First-principles data

Ir₂MnSn (Fm3̄m) by r2SCAN → theoretical E_g 0.00 eV
Ca₃As₂F₄ (Pmm2) by HSE06 → theoretical E_g 0.00 eV
Nd₂BiO (P4/nmm) by r2SCAN (remark: 4f levels left out) → theoretical E_g 0.00 eV
Sm₂O₃ (C2/m) by HSE06 (remark: 4f levels left out) → theoretical E_g 5.26 eV [measured: Sm2O3 (B-form, C2/m): optical gap = 5.04 eV (film, 298 K, UV absorption edge)]
Rb₂SnCl₂F₂ (Pnma) by r2SCAN+rVV10 → theoretical E_g 4.17 eV
Mg₃Ga₂Sb₂TeSe₂ (Imm2) by HSE06 → theoretical E_g 1.68 eV
Sc4Ga4Ti8TaNb3Sb4O48 (Cm) by HSE06 → theoretical E_g 3.94 eV
Cu₁₀Mg₅Hf₃Ti₂O₂₀ (C2/m) by HSE06 → theoretical E_g 3.10 eV
Si₄BC₄P (R3m) by GW (G0W0 from r2SCAN) → theoretical E_g 1.15 eV
Sr2SiO4 (C2/c) by HSE06 → theoretical E_g 5.77 eV
GeRe₂O₆ (P3̄1m) by HSE06 → theoretical E_g 1.08 eV
Li2HgGeTe4 (I-42m) by HSE06+D3 → theoretical E_g 1.29 eV